thermal atomic layer deposition of Ni on Ni(111) using Ni(iPr-dad)2 followed by NH3 (doses: 10 Pa for 2 s then 100 Pa for 10 s, with 5 s purges, iPr-dad: 1,4-diisopropyl-1,4-diazabutadiene) was studied in a mean-field microkinetic model on rev-vdW-DF2 (worse than guessing on published processes) (remark: this model missed its lab check; the model has no sink for the precursor's carbon, so any that stays limits growth; saturation is unsure, as dense layers rebuild the surface; rests on which adsorbates are assumed to crowd each other; the precursor may go on decomposing, so the real window may end far lower; the film may be impure), where its bottom of the ALD process temperature window, scan of 50–400 °C equals 350 °C.